Computed values

Q: What does SevenNet-l3i5 (machine-learned potential) give for orthorhombic InBiF₄ (space group Cmmm)?
A: The enthalpy of formation is -2.16 eV atom⁻¹.

Q: What does DFT-PBEsol give for tetragonal ScAgTi₂O₆ (space group I4̄2m)?
A: The enthalpy of formation is -2.67 eV atom⁻¹.

Task: estimate the MACE-MPA-0 (machine-learned potential) result for tetragonal Al₃As₂Sb (space group I4̄m2).
Answer: enthalpy of formation -0.35 eV atom⁻¹

Q: What does DFT-PBE give for tetragonal Ba₂LaTaO₆ (space group P4/mmm) (remark: doubtful: it includes the strain energy of another functional's geometry)?
A: The enthalpy of formation is -2.80 eV atom⁻¹.

Task: estimate the DFT (r2SCAN) result for hexagonal V₃Pb (space group P6₃/mmc).
Answer: enthalpy of formation 0.16 eV atom⁻¹

Task: estimate the MACE-MPA-0 (machine-learned potential) result for rhombohedral ordered MnS₀.₈Se₀.₂ (space group R3m).
Answer: enthalpy of formation -0.49 eV atom⁻¹

Q: What does DFT (r2SCAN) give for monoclinic SnZnO₂ (space group C2/m) (remark: doubtful: it includes the strain energy of another functional's geometry)?
A: The enthalpy of formation is -1.26 eV atom⁻¹.

Task: estimate the PET-OMat-S (machine-learned potential) result for hexagonal Ge₃Sb₄ (space group P6₃/m).
Answer: enthalpy of formation 0.25 eV atom⁻¹

When CoAs (Pnma) is measured, the formation enthalpy is -40.6 kJ/mol (298.15 K).
Task: estimate the r²SCAN+rVV10 result for CoAs (space group P63/mmc) (remark: doubtful: it includes the strain energy of another functional's geometry).
Answer: enthalpy of formation -0.21 eV atom⁻¹

Q: What does DFT-PBEsol give for hexagonal Sc₂Al (space group P6₃/mmc)?
A: The enthalpy of formation is -0.35 eV atom⁻¹.

Task: estimate the DFT-PBEsol result for SrCaCo2O5 (space group Pmmm).
Answer: enthalpy of formation -1.90 eV atom⁻¹

Task: estimate the PET-OMat-S (machine-learned potential) result for orthorhombic TaW₂SnSe₈ (space group Pmm2) (remark: doubtful: it includes the strain energy of another functional's geometry).
Answer: enthalpy of formation -0.37 eV atom⁻¹